Formula; Symmetry; System; Theory; Work function Φ [eV]
Ga3Ag3Mg; -; (10-11) surface slab, thickness: approx. 13 Å, indexing: ordered cell, substitution: Zn for outermost Ag; DFT-HSE06; 4.15
Ca2Mg4Zn; R-3m; (0001) surface, 14.8 Å film; DFT (LDA); 4.00
(110)-oriented NbTaTi2C4 surface; P4mm; t_film = 11.0 Å; DFT-PBEsol; 3.83
Y5P4S; -; (100) surface slab, thickness ≈ 9 Å, indexed as {310} in the underlying cubic cell, La substituted for the outermost Y; DFT-r2SCAN; 2.70